Computed values

compound  symmetry  method  net moment [μB/atom]
Pd<sub>2</sub>MnGa  #139  r²SCAN  1.09